DFT results

| formula | symmetry | method | result |
|---|---|---|---|
| orthorhombic Ga3PtMg4 | Pmm2 | r2SCAN | elastic constant (C11) 56.3 GPa; elastic constant (C12) 53.2 GPa; elastic constant (C13) 41.5 GPa; elastic constant (C22) 129 GPa; elastic constant (C23) 51.6 GPa; elastic constant (C33) 136 GPa |
| hexagonal AmLaCl6 | P-6 | r²SCAN+rVV10 | magnetic moment 0.75 μB per atom |
| trigonal CeNa2P2 | P-3m1 | r²SCAN shifted to the HSE06 gap | refractive index at long wavelengths 3.04; electronic permittivity 9.24; refractive index at 589 nm 3.67; birefringence at long wavelengths 0.534; birefringence at 589 nm 0.621; onset of direct absorption at 1 per μm 1.81 eV |
| hexagonal IrSc6As2 | P-62m | r2SCAN | shear modulus 44.6 GPa; Young's modulus 115 GPa; Poisson ratio 0.29; density 5.57 g/cm³; hydrostatic bulk modulus 92.1 GPa; universal anisotropy index 0.39 |
| TaRh2Zn | I4/mmm | r2SCAN | bulk modulus 238 GPa |
| cubic Mn2CuTe4 | Fd-3m | r²SCAN+rVV10 | formation energy -0.38 eV per atom |
| triclinic Nd(NH2SO3)3·2H2O | P-1 | r²SCAN+rVV10 shifted to the HSE06 gap | refractive index at 589 nm (at 31° from a) 1.60; refractive index at 589 nm (at 50° from b) 1.62; refractive index at 589 nm (at 17° from c) 1.63 |
| La5RuIn | P4/mmm | r2SCAN | electrons per atom (filled shells, In 5s) 1.2; band centre from the Fermi level (filled shells, In 5s) -5.30 eV; electrons per atom (filled shells, In 5p) 2.2; band centre from the Fermi level (filled shells, In 5p) -1.28 eV |